Computed values

CoCu5Sn6 in R-3, Li substituting for Cu (site 1 of 3), 1 in 20 by PBEsol -> density of states within about 0.4 eV of the Fermi level 0.458 states/eV per atom
monoclinic Cu2 Ga1 La2 in C2/m, Zn atom occupying a Cu lattice site (ZnCu), 1 in 14 by r²SCAN -> density of states within about 0.4 eV of the Fermi level 0.800 states/eV per atom